{"compound": "LiBiCl4 (lithium bismuth chloride)", "space_group": "No. 12", "system": "2D form, 2 layers", "method": "HSE06", "theoretical smallest direct gap [eV]": 4.044}